Calculated properties

Task: estimate the HSE06 result for ordered ZrSnS₁.₅Se₂.₅ [P3m1].
Answer: calculated maximum gap around the Fermi energy 0.979 eV and calculated energy gap between occupied and unoccupied states 0.979 eV

Q: What does PET-MAD-S 1.6 (machine-learned potential) give for a C-on-P substitution (CP) in RhCaP [P2₁3] (1 of 8 replaced)?
A: The energy of substitution is 2.1 eV.

Q: What does PBE0 give for a N-on-O substitution (NO) (site 4 of 4) in hexagonal gadolinium indate (1 of 18 replaced)?
A: The calculated energy gap between occupied and unoccupied states is 3.205 eV, the total spin magnetic moment of the cell is 43 μB and the maximum site-projected spin moment is 6.947 μB.

Q: What does MS-PBEl give for a neutral C vacancy defect (VC) in Al₂LaC₂ [P3̄m1] (vs. pure elements, 30 atoms/cell) (remark: doubtful: it includes the strain energy of another functional's geometry)?
A: The ΔE_f is 1.7 eV.